Calculated properties

At the PBEsol on rescaled r²SCAN geometries level, the C-S pair (interstitial C and S on Mo's site) in Mo (space group Im-3m, #229) (108-atom host supercell, defects separated by 3.69 Å, no host atom adjacent to both, 6 molybdenum atoms next to the carbon) (remark: not checked against measurements; the interaction reaches far, so further shells and periodic images may matter) shows a binding energy Eb (positive values indicate an attractive interaction) of 0.213 eV.